Q: What does PBEsol give for KTlBa2Br6 (space group R3)?
A: The second-order elastic constant C13 is 13.09 GPa, the second-order elastic constant C33 is 15.16 GPa, the second-order elastic constant C44 is 4.84 GPa, the Voigt-Reuss-Hill Poisson ratio ν_VRH is 0.386, the longitudinal sound speed in the polycrystalline material is 2.281 km s⁻¹ and the shear sound speed (polycrystalline) is 0.984 km s⁻¹.

Task: estimate the PBEsol result for LiSrTlCl6 (space group P312).
Answer: second-order elastic constant C13 13.02 GPa, second-order elastic constant C33 28.35 GPa, second-order elastic constant C44 4.08 GPa, Voigt-Reuss-Hill Poisson ratio ν_VRH 0.403, longitudinal sound speed in the polycrystalline material 2.691 km s⁻¹ and shear sound speed (polycrystalline) 1.086 km s⁻¹

Q: What does HSE06 give for SnCd2GeN4 (space group I-4)?
A: The second-order elastic constant C13 is 127.2 GPa, the second-order elastic constant C33 is 181.2 GPa, the second-order elastic constant C44 is 97.09 GPa, the Voigt-Reuss-Hill Poisson ratio ν_VRH is 0.310, the longitudinal sound speed in the polycrystalline material is 5.854 km s⁻¹ and the shear sound speed (polycrystalline) is 3.071 km s⁻¹.

Task: estimate the PBEsol result for Rh2FeHf3 (space group P4/mmm).
Answer: second-order elastic constant C13 186.3 GPa, second-order elastic constant C33 229.1 GPa, second-order elastic constant C44 61.53 GPa, maximum spin magnetic moment on a single atom 0.549 μ_B, Voigt-Reuss-Hill Poisson ratio ν_VRH 0.393 and longitudinal sound speed in the polycrystalline material 4.217 km s⁻¹

Task: estimate the PBEsol result for ZnAu2Ni (space group P4mm).
Answer: second-order elastic constant C13 166.5 GPa, second-order elastic constant C33 166.4 GPa, second-order elastic constant C44 63.77 GPa, polarization-averaged intraband plasma energy 6.411 eV, ħω_p,ab 6.135 eV and Drude plasma frequency for light polarized along c 6.931 eV

Q: What does PBEsol give for AuNi5 (space group P4/mmm)?
A: The second-order elastic constant C13 is 186.0 GPa, the second-order elastic constant C33 is 240.0 GPa, the second-order elastic constant C44 is 114.4 GPa, the maximum spin magnetic moment on a single atom is 0.665 μ_B, the Voigt-Reuss-Hill Poisson ratio ν_VRH is 0.337 and the longitudinal sound speed in the polycrystalline material is 5.205 km s⁻¹.

Q: What does BEEF-vdW give for TiLi2 (space group P6/mmm)?
A: The second-order elastic constant C13 is 17.97 GPa, the second-order elastic constant C33 is 89.49 GPa, the second-order elastic constant C44 is 13.46 GPa, the Voigt-Reuss-Hill Poisson ratio ν_VRH is 0.297, the longitudinal sound speed in the polycrystalline material is 5.410 km s⁻¹ and the shear sound speed (polycrystalline) is 2.910 km s⁻¹.

Q: What does PBEsol give for InYSbAsO8 (space group I-4m2)?
A: The second-order elastic constant C13 is 103.7 GPa, the second-order elastic constant C33 is 285.2 GPa, the second-order elastic constant C44 is 53.48 GPa, the Voigt-Reuss-Hill Poisson ratio ν_VRH is 0.336, the longitudinal sound speed in the polycrystalline material is 6.161 km s⁻¹ and the shear sound speed (polycrystalline) is 3.061 km s⁻¹.

Q: What does PBEsol give for In4ZnP4S (space group R3m)?
A: The second-order elastic constant C13 is 38.58 GPa, the second-order elastic constant C33 is 123.6 GPa, the second-order elastic constant C44 is 27.33 GPa, the Voigt-Reuss-Hill Poisson ratio ν_VRH is 0.297, the longitudinal sound speed in the polycrystalline material is 4.831 km s⁻¹ and the shear sound speed (polycrystalline) is 2.595 km s⁻¹.

Task: estimate the PBEsol result for CdLi2Br4 (space group P-42m).
Answer: second-order elastic constant C13 12.60 GPa, second-order elastic constant C33 18.48 GPa, second-order elastic constant C44 9.58 GPa, Voigt-Reuss-Hill Poisson ratio ν_VRH 0.322, longitudinal sound speed in the polycrystalline material 2.354 km s⁻¹ and shear sound speed (polycrystalline) 1.206 km s⁻¹

Q: What does vdW-DF2 give for InNi2Ga (space group P4/mmm)?
A: The second-order elastic constant C13 is 67.80 GPa, the second-order elastic constant C33 is 116.4 GPa, the second-order elastic constant C44 is 21.12 GPa, the polarization-averaged intraband plasma energy is 5.960 eV, the ħω_p,ab is 6.218 eV and the Drude plasma frequency for light polarized along c is 5.407 eV.

Q: What does PBEsol give for Ga7P4As3 (space group R3m)?
A: The second-order elastic constant C13 is 36.51 GPa, the second-order elastic constant C33 is 160.8 GPa, the second-order elastic constant C44 is 43.04 GPa, the Voigt-Reuss-Hill Poisson ratio ν_VRH is 0.241, the estimated Vickers hardness (empirical correlation) is 7.340 GPa and the longitudinal sound speed in the polycrystalline material is 5.514 km s⁻¹.